Calculated properties

compound	symmetry	functional	enthalpy of formation [eV/atom]
cerium ruthenium silicide (CeRu2Si2)	I4/mmm	r2SCAN	-0.94
cesium nickel oxide (Cs2NiO3)	P-1	r2SCAN+U	-1.18
nickel gold oxide (NiAuO2)	P63/mmc	r2SCAN	-0.78
CaLaAl2	Amm2	r2SCAN	-0.33